Simulation summary

ZnHg3S2Se2 (Fmm2); DFT (r2SCAN); atomic volume 26.0 Å3/atom
Pd3Te8 (R-3), under 4 GPa; MS0; theoretical bandgap energy 0.00 eV
Li2GeI4 (I4/mmm); hybrid DFT (HSE06); effective mass of electrons 0.14 m_0
CsScS2 (P63/mmc), lattice fixed to that of CsTmS2; MACE-MPA-0 (machine-learned potential); Hill shear modulus 21.60 GPa; aggregate Young's modulus Y (VRH) 52.72 GPa; elastic stiffness constant C11 61.82 GPa; elastic stiffness constant C12 18.65 GPa; elastic stiffness constant C13 11.57 GPa; elastic stiffness constant C33 76.27 GPa